DFT results

ordered K0.5Na0.5S (No. 194) / r2SCAN meta-GGA / change of the gap with temperature near 300 K at a fixed lattice, with r2SCAN's phonons: -0.792 meV/K
CaAl2Se4 (No. 66) / r2SCAN meta-GGA / change of the gap with temperature near 300 K at a fixed lattice, with r2SCAN's phonons: -0.767 meV/K